Simulation summary

| crystal | space group | system | method | remark | net spin on all the Hf atoms [electrons] | net spin on all the N atoms [electrons] | net spin on all the O atoms [electrons] |
|---|---|---|---|---|---|---|---|
| HfO2 | Pca21 | N on O's site next to a vacancy of O, charge 0, spin 1/2, on the O site with 3 Hf at a mean 2.10 Å and the O site with 4 Hf at a mean 2.18 Å, about C1 symmetry | r²SCAN on HSE06 geometries | the electron may be partly the host's own | 0.63 | 0.06 | 0.31 |